{"formula": "LaRhBN", "sg": "P4/nmm, no. 129", "xc": "DFT (r2SCAN)", "volume per atom [Å^3/atom]": 14.1}
{"formula": "Co₈FeAg", "sg": "P2/c, no. 13", "case": "superlattice with a 2 + 2 repeat", "xc": "DFT-PBEsol", "net spin moment [μ_B/atom]": 1.57}
{"formula": "ZrNbC", "sg": "P-3m1, no. 164", "case": "superlattice with a 2 + 2 repeat", "xc": "HSEsol", "density of states within about 0.4 eV of the Fermi energy [states/eV per atom]": 0.471}
{"formula": "CoRuNiAl", "sg": "P4/nmm, no. 129", "case": "superlattice with a 1 + 1 repeat", "xc": "r2SCAN+SOC", "density of states within about 0.4 eV of the Fermi energy [states/eV per atom]": 0.853, "maximum site-projected spin moment [μB]": 1.396, "highest atom-resolved orbital moment m_L in absolute value [μB]": 0.057}
{"formula": "NbSeSH", "sg": "R3m, no. 160", "case": "superlattice with a 1 + 1 repeat", "xc": "HSE06+D3(BJ)", "hole conductivity effective mass (directional harmonic mean) [m₀]": 1.021, "isotropic shear modulus μ (Hill approximation) [GPa]": 52.37, "Hill-averaged Young's modulus [GPa]": 126.6, "C11 [GPa]": 254.4, "C12 [GPa]": 69.30, "C13 [GPa]": 13.95}
{"formula": "Hf₄AgHgN₂", "sg": "P-6m2, no. 187", "case": "superlattice with a 1 + 1 repeat", "xc": "DFT-PBEsol", "incompressibility [GPa]": 162}
{"formula": "ordered Hf₀.₅Zr₀.₅SnS₄", "sg": "P2/m, no. 10", "case": "superlattice with a 1 + 1 repeat", "xc": "BEEF-vdW", "remark": "doubtful: it includes the strain energy of another functional's geometry", "heat of formation [eV/atom]": -0.96}
{"formula": "ScCu₂Ag₃", "sg": "Imm2, no. 44", "xc": "DFT-PBEsol", "heat of formation [eV/atom]": -0.11}
{"formula": "HfTiN", "sg": "P2/m", "xc": "DFT-PBEsol", "volume per atom [Å^3/atom]": 13.6}
{"formula": "Ru₃AsP", "sg": "P3m1, no. 156", "case": "superlattice with a 3 + 3 repeat", "xc": "DFT (LDA)", "calculated band-gap energy [eV]": 0.00}
{"formula": "Ca₄CdSnPb", "sg": "R-3m, no. 166", "case": "superlattice with a 2 + 2 repeat", "xc": "OFR2", "remark": "doubtful: it includes the strain energy of another functional's geometry", "heat of formation [eV/atom]": -0.58}
{"formula": "CoNiSi₂", "sg": "P2₁, no. 4", "xc": "DFT-PBEsol", "volume per atom [Å^3/atom]": 10.8}
{"formula": "Fe₃CoPdPt", "sg": "P2/m, no. 10", "case": "superlattice with a 1 + 1 repeat", "xc": "DFT (r2SCAN)", "net spin moment [μ_B/atom]": 1.90}
{"formula": "TiCrMn", "sg": "I4mm, no. 107", "xc": "PET-OMat-S (machine-learned potential)", "isotropic shear modulus μ (Hill approximation) [GPa]": 93.55, "Hill-averaged Young's modulus [GPa]": 239.4, "C11 [GPa]": 335.8, "C12 [GPa]": 105.5, "C13 [GPa]": 114.5, "C33 [GPa]": 288.5}
{"formula": "FeCoPt₂Ni₂", "sg": "P-6m2, no. 187", "case": "superlattice with a 1 + 1 repeat", "xc": "MACE-MPA-0 (machine-learned potential)", "heat of formation [eV/atom]": -0.06}
{"formula": "Fe₂KSe₂", "sg": "I4/mmm, no. 139", "xc": "SOGGA", "density of states within about 0.4 eV of the Fermi energy [states/eV per atom]": 0.623, "spin polarisation near the Fermi level [%]": 18.68, "maximum site-projected spin moment [μB]": 2.729}
{"formula": "LaCuInGa₂", "sg": "Imm2, no. 44", "xc": "DFT (r2SCAN)", "heat of formation [eV/atom]": -0.56}
{"formula": "BaMg2AuZn", "sg": "I4mm", "xc": "DFT (r2SCAN)", "density of states within about 0.4 eV of the Fermi energy [states/eV per atom]": 0.624}
{"formula": "LaCoCuSi₂", "sg": "P4/nmm, no. 129", "xc": "LAK", "calculated band-gap energy [eV]": 0.00}
{"formula": "V₂Ru₂CoNiPt₂", "sg": "Pmmm, no. 47", "case": "superlattice with a 1 + 1 repeat", "xc": "TM", "density of states within about 0.4 eV of the Fermi energy [states/eV per atom]": 0.892}
{"formula": "SrAgBiS₃", "sg": "P2₁/m, no. 11", "xc": "hybrid DFT (HSE06)", "volume per atom [Å^3/atom]": 24.8}
{"formula": "Fe₃Co₃Pt₂", "sg": "Pmm2, no. 25", "case": "superlattice with a 1 + 1 repeat", "xc": "DFT (r2SCAN)", "net spin moment [μ_B/atom]": 1.83}
{"formula": "ordered CuAl₀.₅Ga₀.₅O₂", "sg": "P-6m2, no. 187", "case": "superlattice with a 2 + 2 repeat", "xc": "WC", "electron effective mass [m₀]": 0.62}
{"formula": "Ag₄PtAu", "sg": "P-3m1, no. 164", "case": "superlattice with a 3 + 3 repeat", "xc": "PET-MAD-S 1.6 (machine-learned potential)", "heat of formation [eV/atom]": -0.03}